Simulation summary

Compound & Space group & Case & Theory & Remark & Result \\
\hline
one Mg atom on a perfect, vacancy-free 1T-HfSe$_{2}$ ML sheet (freestanding) & - & - & rev-vdW-DF2 on r2SCAN+rVV10 geometries & the same calculation in r2SCAN+rVV10 missed its lab check; may not be converged & E$_{b}$ at the lowest-energy site, relative to the free atom (positive = bound) 1.09 eV; saddle-point energy for permeation relative to the free atom 1.67 eV \\
one V atom on free-standing monolayer 1H-WS2 with two S vacancies, one in each face and as close as they can be & - & - & HSE06+rVV10 on r2SCAN+rVV10 geometries & the same calculation in r2SCAN+rVV10 missed its lab check & E$_{b}$ at the lowest-energy site, relative to the free atom (positive = bound) 3.30 eV; saddle-point energy for permeation relative to the free atom 0.33 eV; ΔE at the most stable site, relative to an adatom on the defect-free sheet -1.77 eV; energy of the penetration transition state referenced to the adatom on the pristine sheet 1.85 eV \\
isolated Mo atom on substrate-free 1H-NbS$_{2}$ single layer with a through-thickness S divacancy, one S atom missing from each face at the same lateral site & - & - & RPBE on rev-vdW-DF2 geometries & the same calculation in r2SCAN+rVV10 missed its lab check & E$_{b}$ at the lowest-energy site, relative to the free atom (positive = bound) 4.67 eV; saddle-point energy for permeation relative to the free atom -2.56 eV; ΔE at the most stable site, relative to an adatom on the defect-free sheet -0.32 eV; energy of the penetration transition state referenced to the adatom on the pristine sheet 1.78 eV \\
Cu & Fm-3m & B-F pair (interstitial B and F on Cu's site), 108-site supercell, 3.49 Å apart, sharing no host neighbours, B beside 6 Cu & r²SCAN & not checked against measurements; the lone B has another site of nearly the same energy; the interaction reaches far, so further shells and periodic images may matter & pair binding energy (positive when binding is favorable) 0.159 eV \\